DFT-r2SCAN run on SrNb(PO4)2 (C2/m, monoclinic) finished: elastic tensor component C46 = -18.2 GPa
DFT-r2SCAN run on Y2Ni4RhGa3 (P-4m2) finished: elastic tensor component C11 = 155 GPa, elastic tensor component C12 = 107 GPa, elastic tensor component C13 = 123 GPa, elastic tensor component C33 = 174 GPa, elastic tensor component C44 = 55.5 GPa, elastic tensor component C66 = 57.6 GPa
DFT-r2SCAN run on ScPdPtSn (F-43m) finished: elastic tensor component C11 = 164 GPa, elastic tensor component C12 = 143 GPa, elastic tensor component C44 = 61.6 GPa
DFT-r2SCAN run on CuZr4S8 (F-43m) finished: elastic tensor component C11 = 98.7 GPa, elastic tensor component C12 = 49.2 GPa, elastic tensor component C44 = 38.0 GPa
DFT-r2SCAN run on ZrTi2NiPd3As4 (Pm, monoclinic) finished: elastic tensor component C44 = 62.1 GPa, elastic tensor component C55 = 47.0 GPa, elastic tensor component C66 = 65.7 GPa, elastic tensor component C15 = 0.6 GPa, elastic tensor component C25 = 0.8 GPa, elastic tensor component C35 = 2.5 GPa
DFT-r2SCAN run on Ba3InRh2O9 (P63/mmc) (remark: elastically unstable) finished: elastic tensor component C11 = 208 GPa, elastic tensor component C12 = 78.7 GPa, elastic tensor component C13 = 82.7 GPa, elastic tensor component C33 = 245 GPa, elastic tensor component C44 = -0.7 GPa
DFT-r2SCAN run on PdS (P42/mmc, tetragonal) finished: elastic tensor component C11 = 160 GPa, elastic tensor component C12 = 46.1 GPa, elastic tensor component C13 = 102 GPa, elastic tensor component C33 = 247 GPa, elastic tensor component C44 = 12.0 GPa, elastic tensor component C66 = 7.7 GPa
DFT-r2SCAN run on Y3Rh2Ga4 (C2/m, monoclinic) finished: elastic tensor component C46 = -4.9 GPa
DFT-r2SCAN run on BaIr2Sn2 (P4/nmm) finished: elastic tensor component C11 = 150 GPa, elastic tensor component C12 = 81.8 GPa, elastic tensor component C13 = 85.2 GPa, elastic tensor component C33 = 141 GPa, elastic tensor component C44 = 41.5 GPa, elastic tensor component C66 = 35.7 GPa
DFT-r2SCAN run on Nb4FeSi3 (I4/mcm, tetragonal) finished: elastic tensor component C11 = 347 GPa, elastic tensor component C12 = 137 GPa, elastic tensor component C13 = 102 GPa, elastic tensor component C33 = 389 GPa, elastic tensor component C44 = 71.5 GPa, elastic tensor component C66 = 146 GPa
DFT-r2SCAN run on Sr2MgNi4Ge3 (P-4m2, tetragonal) finished: elastic tensor component C11 = 137 GPa, elastic tensor component C12 = 54.7 GPa, elastic tensor component C13 = 74.1 GPa, elastic tensor component C33 = 114 GPa, elastic tensor component C44 = 45.1 GPa, elastic tensor component C66 = 28.0 GPa
DFT-r2SCAN run on BaPd2P2 (P4/mmm) finished: elastic tensor component C11 = 154 GPa, elastic tensor component C12 = 25.4 GPa, elastic tensor component C13 = 38.7 GPa, elastic tensor component C33 = 93.0 GPa, elastic tensor component C44 = 27.4 GPa, elastic tensor component C66 = 22.5 GPa
DFT-r2SCAN run on La4Ni3Ru (Pmm2, orthorhombic) finished: elastic tensor component C11 = 87.7 GPa, elastic tensor component C12 = 55.3 GPa, elastic tensor component C13 = 40.2 GPa, elastic tensor component C22 = 71.3 GPa, elastic tensor component C23 = 59.7 GPa, elastic tensor component C33 = 58.3 GPa
DFT-r2SCAN run on Ti4Co2Al5 (P2/m, monoclinic) finished: elastic tensor component C11 = 244 GPa, elastic tensor component C12 = 58.4 GPa, elastic tensor component C13 = 72.2 GPa, elastic tensor component C22 = 222 GPa, elastic tensor component C23 = 76.9 GPa, elastic tensor component C33 = 244 GPa
DFT-r2SCAN run on Zn8Al (I4/mmm, tetragonal) finished: elastic tensor component C11 = 102 GPa, elastic tensor component C12 = 102 GPa, elastic tensor component C13 = 58.5 GPa, elastic tensor component C33 = 143 GPa, elastic tensor component C44 = 1.6 GPa, elastic tensor component C66 = 46.3 GPa
DFT-r2SCAN run on MnPdPtO6 (P-31c, trigonal) finished: elastic tensor component C11 = 422 GPa, elastic tensor component C12 = 165 GPa, elastic tensor component C13 = 170 GPa, elastic tensor component C33 = 247 GPa, elastic tensor component C44 = 162 GPa, elastic tensor component C15 = -41.7 GPa
DFT-r2SCAN run on V5Te4 (C2/m, monoclinic) finished: elastic tensor component C46 = 3.3 GPa
DFT-r2SCAN run on La2RhPt7P (Amm2, orthorhombic) finished: elastic tensor component C11 = 297 GPa, elastic tensor component C12 = 130 GPa, elastic tensor component C13 = 130 GPa, elastic tensor component C22 = 234 GPa, elastic tensor component C23 = 140 GPa, elastic tensor component C33 = 265 GPa
r²SCAN+rVV10 run on SrSn2Te3 (Immm, orthorhombic) finished: elastic tensor component C11 = 73.2 GPa, elastic tensor component C12 = 5.2 GPa, elastic tensor component C13 = 44.8 GPa, elastic tensor component C22 = 117 GPa, elastic tensor component C23 = 6.5 GPa, elastic tensor component C33 = 75.9 GPa
DFT-r2SCAN run on IrN2 (P21/c) finished: elastic tensor component C44 = 156 GPa, elastic tensor component C55 = 206 GPa, elastic tensor component C66 = 176 GPa, elastic tensor component C15 = 16.6 GPa, elastic tensor component C25 = -29.7 GPa, elastic tensor component C35 = -73.3 GPa
r²SCAN+rVV10 run on LaBiIn2Te4 (P2/m) finished: elastic tensor component C11 = 58.4 GPa, elastic tensor component C12 = 14.8 GPa, elastic tensor component C13 = 25.6 GPa, elastic tensor component C22 = 57.8 GPa, elastic tensor component C23 = 23.2 GPa, elastic tensor component C33 = 40.3 GPa
DFT-r2SCAN run on Hf3Mn2Co (Pmmm, orthorhombic) finished: elastic tensor component C44 = 67.8 GPa, elastic tensor component C55 = 64.1 GPa, elastic tensor component C66 = 66.4 GPa
DFT-r2SCAN run on Sc9C2Bi3 (P-3m1, trigonal) finished: elastic tensor component C11 = 155 GPa, elastic tensor component C12 = 52.3 GPa, elastic tensor component C13 = 45.0 GPa, elastic tensor component C33 = 159 GPa, elastic tensor component C44 = 38.5 GPa, elastic tensor component C14 = -11.8 GPa
r²SCAN+rVV10 run on Ba3Ga2Se6 (C2/c, monoclinic) finished: elastic tensor component C44 = 12.3 GPa, elastic tensor component C55 = 18.5 GPa, elastic tensor component C66 = 14.8 GPa, elastic tensor component C15 = -0.7 GPa, elastic tensor component C25 = 0.5 GPa, elastic tensor component C35 = -2.4 GPa